TaNbAu2 [Cmm2], (010) surface, 6.3 Å film | r²SCAN | computed E$_{gap}$: 0.00 eV
DySI [Pmmn] | rVV10 (remark: not the ground state; doubtful) | computed E$_{gap}$: 0.17 eV
GaAl$_3$N$_2$P$_2$ (11-20) [P3m1], t$_{film}$ = 8.7 Å | GAM | computed E$_{gap}$: 1.27 eV
MnPt$_2$Al (110) [P4/mmm], t$_{film}$ = 12.1 Å | HSE (remark: not the ground state) | computed E$_{gap}$: 0.00 eV
W$_3$Co$_2$Rh [P-1] | GGA-PBEsol | computed E$_{gap}$: 0.00 eV
RbLiTeCl$_6$ (11-20) [P312], t$_{film}$ = 6.6 Å | HSE12s | computed E$_{gap}$: 2.89 eV
Pt$_4$Mg$_5$Ga [C2/m] | SG4 | computed E$_{gap}$: 0.00 eV
Ru$_2$Rh$_3$Pt$_4$ (001) [C2/m], t$_{film}$ = 11.6 Å | HISS | computed E$_{gap}$: 0.00 eV